beta-MgSO4 | r2SCAN, of the electrons alone, at long wavelengths | optical index n: 1.572 | Δn: 0.005; vs experimental value: MgSO4 (orthorhombic, Cmcm): refractive index 1.56 (at 589 nm, single value)